First-principles data

When the gas-phase dissociative electron attachment e⁻ + (CH2SiCl2)2 → C2H4Cl3Si2⁻ (SMILES Cl[Si]1C[Si](Cl)(Cl)C1) + Cl (parent molecule: 1,1,3,3-tetrachloro-1,3-disilacyclobutane) is calculated with r²SCAN-D4//ωB97X-D3(BJ) (remark: not checked against measurements), the thermochemical threshold Eth(0 K) is 2.43 eV.
We ran ωB97M-V//ωB97X-D3(BJ) on the gas-phase dissociative electron attachment e⁻ + MePO3H2 → CH3P(O)OH⁻ + OH (parent molecule: methylphosphonic acid) (remark: not checked against measurements) and found that its thermochemical threshold Eth(0 K) is 3.26 eV.
When the gas-phase dissociative electron attachment e⁻ + IrCp(CO)(NCMe) → Ir(CO)(NCMe) + Cp⁻ (NCMe: acetonitrile) is calculated with r²SCAN-D4//ωB97X-D3(BJ) (remark: not checked against measurements), the thermochemical threshold Eth(0 K) is 1.36 eV.
When the gas-phase ion-pair formation e⁻ + SnMe2(OH)2 → SnMe2(OH)⁺ + OH⁻ + e⁻ is calculated with PBE0-D3(BJ)//ωB97X-D3(BJ) (remark: not checked against measurements), the thermochemical threshold Eth(0 K) is 8.93 eV.
We ran PBE0-D3(BJ)//ωB97X-D3(BJ) on the gas-phase dissociative ionization e⁻ + AsI → As + I⁺ + 2 e⁻ (remark: not checked against measurements) and found that its thermochemical threshold Eth(0 K) is 12.58 eV.
We ran r²SCAN-D4//ωB97X-D3(BJ) on the gas-phase ion-pair formation e⁻ + GeMe2(NMe2) → GeMe2⁺ + NMe2⁻ + e⁻ (remark: not checked against measurements) and found that its thermochemical threshold Eth(0 K) is 9.36 eV.
When dissociative attachment of a free electron to an isolated WI molecule producing W and I⁻ is calculated with r²SCAN-D4//ωB97X-D3(BJ) (remark: not checked against measurements; a ground state's spin is unsure), the thermochemical threshold Eth(0 K) is -0.10 eV.
When the gas-phase dissociative electron attachment e⁻ + Ga(CF3)2 → Ga(CF3) + CF3⁻ is calculated with ωB97M-V//ωB97X-D3(BJ) (remark: not checked against measurements), the thermochemical threshold Eth(0 K) is -0.70 eV.
When the gas-phase ion-pair formation e⁻ + SiBr → Si⁺ + Br⁻ + e⁻ is calculated with ωB97M-V//ωB97X-D3(BJ) (remark: not checked against measurements), the thermochemical threshold Eth(0 K) is 8.39 eV.
When the gas-phase dissociative ionization e⁻ + AlCl(NMe3) → Al(NMe3)⁺ + Cl + 2 e⁻ is calculated with B2GP-PLYP-D3(BJ)//ωB97X-D3(BJ) (remark: not checked against measurements), the thermochemical threshold Eth(0 K) is 9.68 eV.
When the gas-phase dissociative electron attachment e⁻ + GaCl3(C2H4) → GaCl2(C2H4) + Cl⁻ is calculated with B2GP-PLYP-D3(BJ)//ωB97X-D3(BJ) (remark: not checked against measurements), the thermochemical threshold Eth(0 K) is 0.62 eV.
We ran B2GP-PLYP-D3(BJ)//ωB97X-D3(BJ) on the gas-phase dissociative electron attachment e⁻ + SiCl3(OPh) → SiCl3 + OPh⁻ (remark: not checked against measurements) and found that its thermochemical threshold Eth(0 K) is 1.98 eV.
We ran CCSD(T)//ωB97X-D3(BJ) on the gas-phase dissociative ionization e⁻ + InH3(AsH3) → InH2(AsH3) + H⁺ + 2 e⁻ (remark: not checked against measurements) and found that its thermochemical threshold Eth(0 K) is 16.70 eV.
We ran r²SCAN-D4//ωB97X-D3(BJ) on the gas-phase dissociative ionization e⁻ + NiCl2(SMe2) → NiCl2 + Me2S⁺ + 2 e⁻ (remark: not checked against measurements) and found that its thermochemical threshold Eth(0 K) is 9.56 eV.
We ran CCSD(T)//ωB97X-D3(BJ) on the gas-phase dissociative electron attachment e⁻ + SnMeCl3 → SnMeCl2 + Cl⁻ (remark: not checked against measurements) and found that its thermochemical threshold Eth(0 K) is 0.29 eV.
When non-resonant production of the N⁺/Br⁻ ion pair by electron impact on gaseous NBr is calculated with PBE0-D3(BJ)//ωB97X-D3(BJ) (remark: not checked against measurements), the thermochemical threshold Eth(0 K) is 13.80 eV.
We ran B2GP-PLYP-D3(BJ)//ωB97X-D3(BJ) on the gas-phase dissociative electron attachment e⁻ + 2-C5F8 → CF3CF2CCCF2 + F⁻ (parent molecule: octafluoro-2-pentyne) (remark: not checked against measurements) and found that its thermochemical threshold Eth(0 K) is 1.50 eV.
When ion-pair production in the gas phase (e + AlH3(NH3) → NH3⁺ + AlH3⁻ + e) is calculated with PBE0-D3(BJ)//ωB97X-D3(BJ) (remark: not checked against measurements), the thermochemical threshold Eth(0 K) is 10.69 eV.
We ran B2GP-PLYP-D3(BJ)//ωB97X-D3(BJ) on the gas-phase dissociative electron attachment e⁻ + CHBrI2 → CHBrI + I⁻ (remark: not checked against measurements) and found that its thermochemical threshold Eth(0 K) is -0.98 eV.
We ran CCSD(T)//ωB97X-D3(BJ) on the gas-phase dissociative ionization e⁻ + ZrCp(NH2) → ZrCp⁺ + NH2 + 2 e⁻ (remark: not checked against measurements) and found that its thermochemical threshold Eth(0 K) is 9.94 eV.
When the gas-phase dissociative electron attachment e⁻ + SiEtF2 → SiEtF + F⁻ is calculated with ωB97M-V//ωB97X-D3(BJ) (remark: not checked against measurements), the thermochemical threshold Eth(0 K) is 1.71 eV.
When the gas-phase dissociative electron attachment e⁻ + SnMe(NMe2)3 → SnMe(NMe2)2⁻ + NMe2 is calculated with PBE0-D3(BJ)//ωB97X-D3(BJ) (remark: not checked against measurements), the thermochemical threshold Eth(0 K) is 0.50 eV.
We ran ωB97M-V//ωB97X-D3(BJ) on the gas-phase dissociative electron attachment e⁻ + AsH2Me → AsHMe + H⁻ (remark: not checked against measurements) and found that its thermochemical threshold Eth(0 K) is 2.30 eV.
When the gas-phase ion-pair formation e⁻ + Mo(NH2)3 → Mo(NH2)2⁺ + NH2⁻ + e⁻ is calculated with PBE0-D3(BJ)//ωB97X-D3(BJ) (remark: not checked against measurements), the thermochemical threshold Eth(0 K) is 9.80 eV.
When the gas-phase dissociative ionization e⁻ + ZnEt2(OMe2) → ZnEt(OMe2) + C2H5⁺ + 2 e⁻ is calculated with ωB97M-V//ωB97X-D3(BJ) (remark: not checked against measurements), the thermochemical threshold Eth(0 K) is 10.92 eV.
When the gas-phase ion-pair formation e⁻ + CH3CO → CH2=C=O⁺ + H⁻ + e⁻ (parent molecule: acetyl radical) is calculated with ωB97M-V//ωB97X-D3(BJ) (remark: not checked against measurements), the thermochemical threshold Eth(0 K) is 10.54 eV.
We ran CCSD(T)//ωB97X-D3(BJ) on the reaction HSO2(g) + e⁻ → S(O)H⁺(g) + O(g) + 2e⁻ (remark: not checked against measurements) and found that its thermochemical threshold Eth(0 K) is 13.64 eV.
When the dissociative (e,2e) reaction of gas-phase NbOF2 leading to neutral NbF2 and the O⁺ ion is calculated with B2GP-PLYP-D3(BJ)//ωB97X-D3(BJ) (remark: not checked against measurements), the thermochemical threshold Eth(0 K) is 21.03 eV.
We ran CCSD(T)//ωB97X-D3(BJ) on gas-phase negative ion formation via e⁻ + SiCl4 → SiCl3⁻ + Cl (remark: not checked against measurements) and found that its thermochemical threshold Eth(0 K) is 1.77 eV.
When the gas-phase dissociative ionization e⁻ + InH(OiPr) → In(OiPr) + H⁺ + 2 e⁻ is calculated with B2GP-PLYP-D3(BJ)//ωB97X-D3(BJ) (remark: not checked against measurements), the thermochemical threshold Eth(0 K) is 14.31 eV.
When the gas-phase dissociative ionization e⁻ + iPrCpH → iPrCp⁺ (rearranged) + H + 2 e⁻ (parent molecule: 1-isopropylcyclopentadiene) is calculated with B2GP-PLYP-D3(BJ)//ωB97X-D3(BJ) (remark: this method's mean absolute error is over its lab check's limit), the thermochemical threshold Eth(0 K) is 10.37 eV.
When the H⁻ + GaH2·py channel in gas-phase DEA to the pyridine adduct GaH3·py (py: pyridine) is calculated with CCSD(T)//ωB97X-D3(BJ) (remark: not checked against measurements), the thermochemical threshold Eth(0 K) is 2.74 eV.